DFT results

r²SCAN predicts that B on Ga's site in alpha-Ga2O3 (space group R-3c) (charge +4, B relaxed off the site) (remark: rough, as an atom is too loosely held to be harmonic) has a stretching force constant between B and O (the 6th nearest O among the neighbors of B and of its starting site) of 1.8 eV/Å².